When Mo₄STe₇ [P3m1] is calculated with r2SCAN+rVV10, the lowest zone-centre optic mode frequency (negative when imaginary) is 16.00 cm-1.
When Mg₂CdZnSe₄ [P-4m2] (ε_biax = -2% in the (110) plane) is calculated with r²SCAN (remark: without LO-TO splitting), the highest phonon wavenumber at q = 0 (without LO–TO splitting) is 334 cm-1.
We ran r2SCAN-L on FeBe₃ [P4/mmm] (-1.6% strain applied along the [110] axis) (remark: not the ground state; doubtful: it relaxed to a cell whose proportions differ from the given one's by over 8%) and found that its magnetization M is 0.0 μB/atom.
We ran OFR2 on Lu₂Rh₃Ge [R-3m] (remark: doubtful: it includes the strain energy of another functional's geometry) and found that its formation energy from the elements is -0.9 eV per atom.
We ran PBEsol+D3(BJ) on AgLi₄NBr₂ [R-3m] and found that its theoretical smallest direct gap is 0.812 eV.
When TiV₂C₂ [R-3m] is calculated with RPA@r2SCAN, the formation energy from the elements is -0.7 eV per atom.
As measured, unstrained CdSnAs2 (chalcopyrite, I-42d) has a band gap of 0.26 eV. We ran HSEsol on chalcopyrite CdSnAs₂ (ε_biax = -0.8% in the (110) plane) and found that its theoretical band gap is 0.2 eV.
When Sr2HfZrP4 [P2/m] is calculated with PBEsol+U, the DOS within ~0.2 eV of EF is 0.151 states/eV per atom.